HSE06-D3(BJ)//r2SCAN+rVV10 gives the reaction O-H* + VO(OiPr)3 → O-VO(OiPr)2* + iPrOH (first ligand exchange) on α-cristobalite SiO2(101) with 4.9 single silanols per nm² (1.63 nm² cell) (remark: r2SCAN+rVV10 missed its lab check on barriers) an activation barrier from the adsorbed state of 0.81 eV, an apparent activation energy (TS relative to the separated reactants) of -0.63 eV, a reverse barrier height with respect to the products in their adsorbed state of 0.12 eV and an overall activation energy, largest rise from any state to a later one, with desorption included of 0.81 eV.
RPBE//r2SCAN+rVV10 gives the reaction AsH2* → AsH* + H* (decomposition of an adsorbed fragment; the group's H moves to a surface Si atom that is two bonds from its site, and its As atom bonds to a surface Si atom that is two bonds from its site) at the two atoms of one dimer (Si-AsH2 and Si-H) on Si(001) 2×1 surface without co-adsorbates (slab model with a 2.36 nm² lateral cell) (remark: r2SCAN+rVV10 missed its lab check on barriers; a bare dimer is flat rather than buckled in some state; a spin crossing wasn't calculated) an activation energy Ea of 0.94 eV.